First-principles data

a-InGaZnO4 model prepared by cooling at 270 K/ps, 20 non-hydroxyl O atoms (those within 4 Å of the defect) at an O vacancy holding two H (charge +2; as one H on metal and a hydroxyl; the missing O was bonded to 1 In, 1 Ga and 2 Zn; nearest metals Ga at 1.8 Å, In at 2.1 Å, Zn at 2.4 Å, Zn at 2.5 Å and In at 3.5 Å); r²SCAN (remark: not checked against measurements; a learned potential made the glass; without the cell's charged background, about 0.2 eV higher per unit of positive charge); mean initial-state chemical shift in O 1s binding energy with respect to the same sites in the defect-free host 0.20 eV